With ωB97M-V/SMD//B3LYP-D4, we obtain for the third transition state in the aqueous cleavage of the Si-O bond of Si(OSi(OH)3)2(OH)-OSi(OH)3 (a cluster model of SiO2) by acid hydrolysis with H3O⁺ (3 further explicit waters, etchant at 1 mol/L, associative path; at this point: Si-O breaks and H transfer) a WBI of the Si–O bond to the leaving group of 0.20, an intrinsic atomic orbital partial charge on the central silicon atom of 1.93 e and a net atomic charge of the leaving O from IAO population analysis of -0.88 e.